r2SCAN meta-GGA run on Ba3(BO3)As in P63/mmc, (0001) surface (remark: may be polar) finished: surface energy = 0.67 J/m²
r2SCAN+rVV10 run on Cd2Sn2SbP3 in C2, (001) surface, another cut (remark: may be polar) finished: surface energy = 0.75 J/m²
DFT (PBEsol) run on Zr4Ni2N in Fd-3m, (331) surface, no spin finished: surface energy = 2.22 J/m²
r2SCAN meta-GGA run on Nb7Ga24Pb in P4/mmm, (111) surface finished: surface energy = 0.81 J/m²
r2SCAN meta-GGA run on BaSr3Ti4O12 in I4mm, (100) surface finished: surface energy = 1.30 J/m²
r2SCAN+rVV10 run on InMo3Te3 in P63/m, (10-10) surface finished: surface energy = 0.26 J/m²
r2SCAN meta-GGA run on Hf2Ti3Ge4 in P21/c, (100) surface finished: surface energy = 1.74 J/m²
r2SCAN+rVV10 run on InSn16(BF4)7F28 in Cm, (10-1) surface (remark: perhaps lowered by a distortion) finished: surface energy = 0.20 J/m²